1. TiFe4In in F-43m: PBEsol (remark: doubtful) formation energy -0.19 eV per atom
2. C4N5S3 in P-1, external pressure of 3 GPa: HSE06+D3(BJ) calculated E_gap 0.00 eV
3. Cs2NaIrCl6 (cesium sodium iridium chloride) in Fm-3m: r2SCAN mh* (harmonic average over directions) 2.838 m0
4. Nb-Mo-Al compound Nb2MoAl in P42/mmc: PET-MAD-S 1.6 (machine-learned potential) bulk modulus B 162 GPa
5. NiCo2Cu2Al in Imm2, on the lattice of IrCo2Cu2Al: HSEsol magnetic moment 0.79 μB per atom
6. C18H12Br4 in P-1, at 2 GPa: r2SCAN+D4 calculated direct gap Eg,dir 1.266 eV
7. Pd-Cu-Ga compound Pd2CuGa in P4/mmm, under biaxial strain of -1.6% in the (001) plane: MGGAC (remark: doubtful) mean Fermi velocity ⟨vF⟩ 6.084 10⁵ m/s
8. Sc2S2Se in Immm: PBEsol lowest optical phonon frequency at Γ (imaginary shown as negative) 69.31 cm^-1, ε∞ (isotropic average) 9.291, orientationally averaged refractive index in the long-wavelength limit 3.048